Task: estimate the PBEsol result for As6 Ba3 Hf1 Zr2 in C2/m, #12.
Answer: mean density of states in a window of roughly ±0.4 eV centred on EF 0.229 states/eV per atom, VRH shear modulus G 39.28 GPa, E_VRH 99.15 GPa, Poisson's ratio (Voigt–Reuss–Hill average) 0.262, longitudinal wave speed cL in a polycrystal 4.305 km s⁻¹ and polycrystalline transverse sound velocity 2.445 km s⁻¹

Q: What does HSE06+D3 give for SiCl4 (tetrachlorosilane) in I-43m, #217?
A: The calculated minimum direct band gap is 7.677 eV, the elastic stiffness coefficient c11 is 2.43 GPa, the elastic stiffness coefficient c12 is 3.22 GPa and the elastic stiffness coefficient c44 is 3.22 GPa.

Q: What does PBEsol give for ordered Hf2In0.5Al0.5 in Cmmm, #65?
A: The ΔEf is -0.20 eV per atom.

Q: What does r2SCAN give for Fe4Sb5O13 in P-1 (remark: not the ground state; doubtful: the gap is so narrow that the bands may be crossed or inverted)?
A: The calculated energy band gap is 0.04 eV.

Task: estimate the SCAN result for rutile tungsten dioxide in P42/mnm, #136 (under an applied pressure of 3 GPa).
Answer: mean density of states in a window of roughly ±0.2 eV centred on EF 0.275 states/eV per atom

Task: estimate the MACE-MPA-0 (machine-learned potential) result for PdSiS in Pca21.
Answer: incompressibility 82 GPa

Q: What does PBEsol give for Bi1 In2 Ni6 Sb1 Sn4 in P1, #1?
A: The V/N is 17.8 Å³/atom.

Task: estimate the r2SCAN result for Br2 I2 Pb1 Rb2 in I4/mmm, #139.
Answer: V/N 46.0 Å³/atom